MACE-MPA-0+D3(BJ) (machine-learned potential) run on Bi3Sb5 (space group R3m) finished: incompressibility = 30 GPa
GGA-PBE run on KLaTi2O6 (space group Amm2), +1% uniaxial strain along [001] finished: min. optical phonon freq. at Γ (imag. as negative) = 64.81 cm-1, direction-averaged optical dielectric constant = 5.988, zero-frequency electronic refractive index (directional average) = 2.447
GGA-PBEsol run on Ba3AlAs3 (space group Cmce), (001)-plane biaxial strain: +3% finished: hole eff. mass (directional harmonic avg.) = 0.967 m_0, mean in-plane stress σ_∥ (positive = tensile) = 2.176 GPa
LDA run on LaRu3As2 (space group P6/mmm) finished: calculated band gap = 0.00 eV
GGA-PBE run on ZnHfO3 (space group R3c) (remark: doubtful: it includes the strain energy of another functional's geometry) finished: formation enthalpy = -2.67 eV atom⁻¹
GGA-PBEsol run on RhPt2 (space group P-3m1), (0001)-plane biaxial strain: +1.5% finished: density of states N(E) averaged over approximately E_F ± 0.2 eV = 1.907 states/eV per atom, mean Fermi speed = 3.510 10⁵ m/s
PET-MAD-S 1.6 (machine-learned potential) run on rock-salt TiN (space group Fm-3m), +3% biaxial strain in the (001) plane finished: min. optical phonon freq. at Γ (imag. as negative) = 455.0 cm-1
MACE-MPA-0 (machine-learned potential) run on barium monoferrite (BaFe2S4) (space group I4/m) finished: mean atomic volume = 20.7 Å3/atom
GGA-PBE run on OsPAs (space group Pmn21), at 6 GPa (remark: doubtful) finished: direction-averaged optical dielectric constant = 18.90, zero-frequency electronic refractive index (directional average) = 4.347
LDA run on Y2PbSnO6 (space group R-3) (remark: without LO-TO splitting) finished: highest-frequency Γ mode without LO–TO splitting = 630 cm-1
GGA-PBE run on Te2SeO9 (space group P-3m1) finished: mean atomic volume = 13.6 Å3/atom
GGA-PBE run on PbCd2S2Se (space group P3m1) finished: hole eff. mass (directional harmonic avg.) = 0.662 m_0